Simulation summary

Crystal; Space group; Case; Functional; Remark; Result
Li13Sn5; P-3m1, #164; +1.6% uniaxial strain along [1-100], other dimensions held; GGA-PBE; -; DOS near E_F (about ±0.4 eV) 0.185 states/eV per atom
TiCoTe4; P2/m, #10; -; DFT-LDA; -; DOS near E_F (about ±0.4 eV) 0.758 states/eV per atom
Nb2CN; Pm, #6; -; DFT-LDA; -; DOS near E_F (about ±0.4 eV) 0.366 states/eV per atom
TaNbC2; Fd-3m; -; GGA-PBE; -; "DOS near E_F (about ±0.4 eV) 0.339 states/eV per atom; E − E(R-3m ordering) -0.004 meV per atom"
A7 Sb; -; -; GGA-PBEsol; doubtful; DOS near E_F (about ±0.4 eV) 0.197 states/eV per atom
MoReS4; C2/m, #12; -2% uniaxial strain along [001]; PBE+D3(BJ); -; "DOS near E_F (about ±0.4 eV) 0.418 states/eV per atom; E_strained − E_unstrained 3.651 meV per atom; uniaxial stress σ (positive in tension) -3.305 GPa"
TaNiSi2; Pmm2; on the lattice of HfNiSi2; GGA-PBE; -; DOS near E_F (about ±0.4 eV) 0.479 states/eV per atom
Hf3Ta2S6Se4; P3m1; +2.4% biaxial strain in the (0001) plane, other dimensions held; PBE+D3(BJ); -; "DOS near E_F (about ±0.4 eV) 0.311 states/eV per atom; E_strained − E_unstrained 12.12 meV per atom; mean biaxial stress (tension positive) 3.788 GPa"
CrSi; P63/mmc, #194; spins ferromagnetic; GGA-PBEsol; -; "DOS near E_F (about ±0.4 eV) 0.771 states/eV per atom; spin polarization near E_F 36.36 %; maximum local spin moment 1.784 Bohr magnetons"
TaPt3Se8; P2/m, #10; +3.6% biaxial strain in the (100) plane; r²SCAN; doubtful: the average over energy may be far from the value at the Fermi level itself, and can even change the other way; DOS near E_F (about ±0.4 eV) 0.363 states/eV per atom
ordered Si1.5Ge0.5C; Cm, #8; at 9 GPa; GGA-PBE; -; DOS near E_F (about ±0.4 eV) 0.178 states/eV per atom
LiPdGa2; P4/mmm, #123; P4/mmm order with 33% unlike pairs; GGA-PBEsol; -; "DOS near E_F (about ±0.4 eV) 0.278 states/eV per atom; E − E(Fm-3m ordering) 69.01 meV per atom"